First-principles data

1. orthorhombic PbB2O4 in Cccm: DD-r²SCANH calculated smallest direct gap 4.546 eV, median energy of the optical transitions 10.85 eV
2. monoclinic YLuC3N6 in Cm, lattice fixed to that of YScC3N6: HSE06 calculated smallest direct gap 3.874 eV, median energy of the optical transitions 8.418 eV
3. rhombohedral LiF2H in R-3m, biaxial ε_∥ = +3%, (11-20) plane: HSEsol calculated smallest direct gap 10.31 eV
4. tetragonal Zn2GeTe4 in I-42m: PBEsol+D3(BJ) calculated smallest direct gap 0.915 eV
5. monoclinic Pb3SnTe4 in C2/m, biaxial ε_∥ = +0.5%, (001) plane: r²SCAN calculated smallest direct gap 0.793 eV
6. In2Ga3Al3As8 in P3m1: PBEsol+D3 calculated smallest direct gap 0.378 eV
7. tetragonal InAl4PSb4 in I-4: r²SCAN0 calculated smallest direct gap 2.882 eV
8. monoclinic CsNa2TaSe3O in Cm, at 3 GPa: HSE06 calculated smallest direct gap 3.614 eV, hole mass (harmonic mean over directions) 1.029 m_e
9. PbSnBeSe3 in P21/m: PBE0 calculated smallest direct gap 2.420 eV
10. C13H11Br2N2Sb in Cm, +1.6% biaxial strain in the (001) plane: BEEF-vdW calculated smallest direct gap 2.047 eV
11. tetragonal AgH4WNSe4 in I-4, lattice fixed to that of AgH4WNS4: DD-RSH-CAM calculated smallest direct gap 2.323 eV, median energy of the optical transitions 4.683 eV
12. orthorhombic In4GaB2P7 in Imm2: HSE06 calculated smallest direct gap 0.979 eV, median energy of the optical transitions 5.043 eV